DFT results

When the reaction [CHO2]* + Hf(NMe2)4 → NMe2* + [CHO2]Hf(NMe2)3* (Hf(NMe2)4 = tetrakis(dimethylamido)hafnium) at a full inhibitor layer of HCOOH (bound by HCOOH + OH* → CHO2* + H2O; 6.7 per nm²), less one molecule per cell, on amorphous HfO2 with 6.7×10¹⁴ OH/cm² (in-plane cell area 1.19 nm²) is calculated with optB88-vdW//r²SCAN+rVV10 (remark: not checked against measurements; one patch of a glass that a learned potential made), the reaction energy to the adsorbed products, relative to the separated reactants is -1.90 eV. We ran ωB97M-V//r²SCAN+rVV10 on the reaction O-[C3H9Si]* + Mn(iPr-amd)2 → O-Mn(iPr-amd)* + [C3H9Si]iPr-amd (Mn(iPr-amd)2 = bis(N,N'-diisopropylacetamidinato)manganese) at a full inhibitor layer of (dimethylamino)trimethylsilane (bound by SiMe3(NMe2) + H* → SiC3H9* + C2H7N; 2.8 per nm²), less one molecule per cell, on amorphous SiO2 with 4.1×10¹⁴ OH/cm² (in-plane cell area 1.45 nm²) (remark: not checked against measurements; one patch of a glass that a learned potential made; the slab has a lower form) and found that its reaction energy to the adsorbed products, relative to the separated reactants is -0.08 eV and its ΔE, separated reactants → separated products is 0.54 eV. We ran r²SCAN+rVV10 on the reaction WOCl4 → WOCl3* + Cl* at a full inhibitor layer of butanethiol (bound by BuSH → C4H9S* + ½ H2; 5.6 per nm²), less one molecule per cell, on clean TiN(100) (in-plane cell area 1.78 nm²) (remark: not checked against measurements; a product has no bond to the surface, and might desorb; other bonds change too; the inhibitors move aside, over an unknown barrier; the reference layer relaxed to a lower form) and found that its reaction energy to the adsorbed products, relative to the separated reactants is -0.73 eV. When the reaction Cu-[C4H11Si]* + HfCl4 → Cu-HfCl3* + [C4H11Si]Cl at a full inhibitor layer of butylsilane (bound by SiH3(nBu) → SiC4H11* + ½ H2; 6.1 per nm²), less one molecule per cell, on clean (111) facet of Cu (in-plane cell area 1.48 nm²) is calculated with r²SCAN+rVV10 (remark: not checked against measurements), the reaction energy to the adsorbed products, relative to the separated reactants is 1.61 eV and the ΔE, separated reactants → separated products is 0.80 eV. We ran rev-vdW-DF2//r²SCAN+rVV10 on the reaction ZrCp(NMe2)3 → Zr(C5H5)(NMe2)2* + NMe2* (ZrCp(NMe2)3 = (cyclopentadienyl)tris(dimethylamido)zirconium) at a full inhibitor layer of (dimethylamino)trimethylsilane (bound by SiMe3(NMe2) → SiC5H14N* + ½ H2; 2.0 per nm²) on clean (110) facet of W (in-plane cell area 1.48 nm²) (remark: not checked against measurements; a product has no bond to the surface, and might desorb; the inhibitors move aside, over an unknown barrier) and found that its reaction energy to the adsorbed products, relative to the separated reactants is 0.72 eV.